First-principles data

We ran transition-state theory on optB88-vdW//r²SCAN+rVV10 on the reaction [C4H10N]H* + Ru(EtCp)2 → [C4H10N]Ru(EtCp)* + EtCpH (Ru(EtCp)2 = bis(ethylcyclopentadienyl)ruthenium) at a full inhibitor layer of butylamine (bound by BuNH2 → C4H11N*; 1.7 per nm²), less one molecule per cell, on amorphous Si₃N₄ surface with 4.3 NH₂ nm⁻² and 4.3 NH nm⁻² (1.16 nm² cell, gas at 10 Pa) (remark: not checked against measurements; from a constrained structure, not a true saddle; its edge-sharing tetrahedra may be unusually reactive; one patch of a glass that a learned potential made; the final products' energy is unknown; the slab has a lower form; with estimated vibrations) and found that its log10(net TOF / s⁻¹) at 150 °C, without competing reactions is -43.8, its log10(net TOF / s⁻¹) at 250 °C, without competing reactions is -35.3 and its log10(net TOF / s⁻¹) at 350 °C, without competing reactions is -29.9.
We ran transition-state theory on rev-vdW-DF2//r²SCAN+rVV10 on the reaction HfCp(NMe2)3 → Hf(NMe2)3* + C5H5* (HfCp(NMe2)3 = (cyclopentadienyl)tris(dimethylamido)hafnium) on bare C54-TiSi2(001) (1.57 nm² cell, gas at 10 Pa) (remark: this method missed its lab check on sticking probabilities; a higher saddle may lie on the way; other bonds change too; the adsorbed molecule has a nearly broken bond; the product can fall back, so it assumes a further step that takes 1 s; the slab has a lower form; with estimated vibrations) and found that its log10(net TOF / s⁻¹) at 150 °C, without competing reactions is 0.4, its log10(net TOF / s⁻¹) at 250 °C, without competing reactions is 0.2, its log10(net TOF / s⁻¹) at 350 °C, without competing reactions is -1.0 and its log10(net TOF / s⁻¹) at 450 °C, without competing reactions is -3.5.
When the reaction GeH4 → GeH3* + H* (with the H going to the surface's O) on a-HfO₂ with a surface OH coverage of 6.7 per nm² (1.19 nm² cell, gas at 10 Pa) is calculated with transition-state theory on rev-vdW-DF2//r²SCAN+rVV10 (remark: this method missed its lab check on sticking probabilities; a by-product's leaving isn't counted; one patch of a glass that a learned potential made; other bonds change too; the product can fall back, so it assumes a further step that takes 1 s; with estimated vibrations), the log10(net TOF / s⁻¹) at 150 °C, without competing reactions is -19.0, the log10(net TOF / s⁻¹) at 250 °C, without competing reactions is -18.0, the log10(net TOF / s⁻¹) at 350 °C, without competing reactions is -17.2 and the log10(net TOF / s⁻¹) at 450 °C, without competing reactions is -16.7.
We ran transition-state theory on HSE06-D3(BJ)//r²SCAN+rVV10 on the reaction O-H* + Hf(NMe2)4 → O-Hf(NMe2)3* + HNMe2 (Hf(NMe2)4 = tetrakis(dimethylamido)hafnium) at a full inhibitor layer of butanethiol (bound by BuSH + OH* → C4H9S* + H2O; 2.7 per nm²) on a-TiO₂ with a surface OH coverage of 4.1 per nm² (1.46 nm² cell, gas at 10 Pa) (remark: not checked against measurements; a lower path may exist; a surface atom is drawn up, over an unknown barrier; from a constrained structure, not a true saddle; one patch of a glass that a learned potential made; the top may be a constrained point on the way into the layer; with estimated vibrations) and found that its log10(net TOF / s⁻¹) at 150 °C, without competing reactions is -3.2, its log10(net TOF / s⁻¹) at 250 °C, without competing reactions is -1.0 and its log10(net TOF / s⁻¹) at 350 °C, without competing reactions is -1.8.